Computed values

an isolated Li⁰–Ir⁰ atom pair (lowest electronic state found, relative to the separate atoms) was studied in scalar-relativistic ωB97M-V (remark: not checked against measurements; lacks spin-orbit coupling, which matters here), where its interatomic potential at 0.7 Å equals 120.7 eV, its interatomic potential at 0.8 Å equals 71.83 eV, its interatomic potential at 0.9 Å equals 43.03 eV, its interatomic potential at 1 Å equals 25.91 eV, its interatomic potential at 1.1 Å equals 15.79 eV and its interatomic potential at 1.2 Å equals 9.838 eV.

cyclo[CH(O)CH$_2$CH$_2$CHCHCH]* → chd* + O* on W(110) (chd: 1,3-cyclohexadiene) was studied in harmonic transition-state theory on RPBE//rev-vdW-DF2, where its log10 of the rate constant of the forward reaction in s⁻¹ at 200 °C equals 10.2, its log10 of the rate constant of the forward reaction in s⁻¹ at 300 °C equals 10.7, its log10 of the rate constant of the forward reaction in s⁻¹ at 400 °C equals 11.1 and its lg(k$_{rev}$/s⁻¹) at 300 °C, site-normalised, unit coverages equals -2.2.

The reaction Si-CH3 + H2O → Si-OH + CH4 of one molecule with one Si-CH3 bond in a-SiCN:H (39 at.% H, Si$_{36}$N$_{22}$C$_{28}$H$_{54}$) (at one 1.86 Å bond picked as typical, with the attacked Si bonded to 2 N and 2 C, and the leaving C to 3 H and 1 Si at angles of 110°, 110° and 113° to the bond) was studied in transition-state theory on r2SCAN+rVV10 (remark: not checked against measurements; the glass is a bond-switching model; no tunnelling or back reaction), where its pre-exponential factor including the ZPE term at 900 °C (log10 of the value in s⁻¹) equals 11.7.

$\mathrm{Cu_{i}}$ in α-aluminium trifluoride in R$\bar{3}$c, no. 167 (in the growth that favours it most, with chemical potentials relative to the elements of 0 eV for Cu) was studied in r2SCAN with HSE06 band edges (remark: a lower state may be missing; not checked against measurements), where its formation energy E$_f$ of the defect with charge +1 for a Fermi level at the top of the valence band equals -2.98 eV, its formation energy E$_f$ of the defect with charge 0 for a Fermi level at the top of the valence band equals 5.94 eV, its formation energy E$_f$ of the defect with charge -1 for a Fermi level at the top of the valence band equals 15.13 eV and its energy of defect formation with the Fermi level at the gap centre equals 2.28 eV.

an isolated Ir⁰–Pt⁰ atom pair (lowest electronic state found, relative to the separate atoms) was studied in scalar-relativistic PBE0 (remark: not checked against measurements; lacks spin-orbit coupling, which matters here), where its interatomic potential at 1.1 Å equals 193.6 eV, its interatomic potential at 1.2 Å equals 118.9 eV, its interatomic potential at 1.3 Å equals 73.06 eV, its interatomic potential at 1.4 Å equals 44.46 eV, its interatomic potential at 1.5 Å equals 26.23 eV and its interatomic potential at 1.6 Å equals 14.58 eV.

Within DFT-r2SCAN, polar orthorhombic (Pca21) Hf0.5Zr0.5O2 with Dy on 12.5% of the cation sites and compensating vacancies on 3.12% of the O sites (stress-free, one quasi-random Hf14Zr14Dy4O62 cell, uniform polarization reversal with oxygen crossing the cation planes, through Pbcm) (remark: the same calculation in r2SCAN+rVV10 missed its lab check; real films switch at far lower fields) is found to have an intrinsic coercive field from the maximum slope of the switching path, forward of 22.3 MV/cm and a theoretical intrinsic coercivity from the steepest slope of the polarization-reversal path, backward of 30.1 MV/cm.

the step in which adsorbed CCC(CH$_3$)CO and adsorbed O react to give adsorbed CCC(CH$_2$)CO and adsorbed OH on Ru(10$\bar{1}$5) was studied in optB88-vdW//rev-vdW-DF2 (remark: the same calculation in rev-vdW-DF2 missed its lab check), where its activation barrier from reactants adsorbed at infinite separation equals 1.51 eV.

Al$_{0.67}$Sc$_{0.33}$N in the wurtzite structure with 4.17% C and 4.17% O anion substitution (stress-free, one quasi-random Al32Sc16C2N44O2 cell) was studied in DFT (LDA), where its c-axis longitudinal acoustic velocity with piezoelectric stiffening equals 8.58 km/s.

An O atom (bonded to 2 In and 2 Zn; 3.73 Å from the defect) at an O vacancy (charge 0; the missing O was bonded to 2 In and 2 Zn; nearest metals In at 2.0 Å, Zn at 2.0 Å, Zn at 2.1 Å, In at 2.4 Å and Zn at 3.4 Å) in amorphous In-Zn oxide (In:Zn = 1:2) was studied in DFT-r2SCAN (remark: such values missed their lab check; a learned potential made the glass; it may ionize in a larger cell), where its ¹⁷O quadrupolar coupling constant C_Q equals -3.55 MHz and its electric-field-gradient (EFG) asymmetry η equals 0.46.

Within ωB97M-V/SMD//B3LYP-D4, the aqueous cleavage of the Si-O bond of Si(OH)3-OGe(OH)3 (a cluster model of SiGe's oxide) by water (helped by H3PO4) (3 further explicit waters, etchant at 1 mol/L, associative path) (remark: this method missed its lab check) is found to have a Gibbs free energy of the reactant complex relative to the separated reactants at 25 °C of 18.7 kJ/mol, a free-energy difference at 25 °C (first intermediate, an adduct, minus separated reactants) of 59.5 kJ/mol, a free energy of the second transition state (2 hydrogen transfers) with respect to the isolated reactants at 25 °C of 72.4 kJ/mol, a second-intermediate free energy referenced to the free reactants (adduct, 25 °C) of 69.0 kJ/mol, a Gibbs free energy of TS3 (H transfer) relative to the separated reactants at 25 °C of 69.8 kJ/mol and a Gibbs energy of the third reaction intermediate (adduct) minus the summed Gibbs energies of the individual reactants at 25 °C of 66.2 kJ/mol.

Within r2SCAN+rVV10, an unsupported (011) nanosheet comprising 8 cationic layers of orthorhombic Pca21-Hf$_{0.5}$Zr$_{0.5}$O$_2$ (polar axis c, Hf and Zr in alternate planes, with 1 × (Cl⁻ added on the positive face and H⁺ added on the negative face) per 37 Å² cell) (remark: not checked against measurements) is found to have a relative change in interlayer spacing from the bulk value for cation layers 7 and 8 (layer 1 at the positive face of the polarisation) of -9.4 %.

Within LDA + Kubo-Greenwood on PBEsol geometries, amorphous-phase Cu$_{65}$Si$_{35}$ (melt-quenched, atoms at rest) (remark: the same calculation in r2SCAN missed its lab check on glasses; a learned potential made the glass) is found to have an electrical resistivity in the T → 0 limit of 105 μΩ-cm.